Task: estimate the GW (G0W0 from r2SCAN) result for Mg$_3$HgS$_4$ (Pmn2$_1$).
Answer: calculated band gap 3.88 eV

Q: What does r2SCAN+rVV10 shifted to the HSE06 gap give for CsAgPSe$_3$ (P2$_1$/c)?
A: The n at 589 nm along the indicatrix axis 54° from the crystallographic c axis is 2.41, the b-axis refractive index at 589 nm is 2.55 and the n(589 nm) at 18° from the a axis is 2.61.

Task: estimate the r²SCAN result for stannite Cu$_2$MnSnSe$_4$.
Answer: hole effective mass m$_h$* in the (001) plane 1.1 m0 and hole effective mass along the c axis 0.91 m0

Task: estimate the r2SCAN+rVV10 result for K3Sc2CrSe6 (C2/m).
Answer: magnetic moment at the Cr site 2.97 μB